compound; system; functional; result
hexagonal GaN; complex formed by a substitutional Sn impurity at the Ga site and a substitutional B impurity at the Ga site (Sn_Ga–B_Ga), in the q = +1 charge state; r2SCAN; "QTAIM charge of a single N atom 3.5 Å away from the defect centre -1.59 e; average Bader charge of 4 Ga atoms 4.1 Å from the defect center 1.61 e; QTAIM charge of a single Ga atom 4.6 Å away from the defect centre 1.61 e"
wurtzite AlN; complex formed by a substitutional Si impurity at the Al site and a substitutional Li impurity at the Al site (Si_Al–Li_Al), in the q = -1 charge state; r2SCAN; "QTAIM charge of a single N atom 3.2 Å away from the defect centre -2.38 e; QTAIM charge of a single N atom 3.4 Å away from the defect centre -2.35 e; average Bader charge of 2 Al atoms 3.4 Å from the defect center 2.40 e; average Bader charge of 2 Al atoms 4.0 Å from the defect center 2.40 e; average Bader charge of 2 Al atoms 4.1 Å from the defect center 2.40 e; QTAIM charge of a single Al atom 4.6 Å away from the defect centre 2.40 e"